A sheet of Nb2S3Se (+2.4% biaxial strain in its plane) was studied in DFT (LDA), where its workfunction equals 6.22 eV.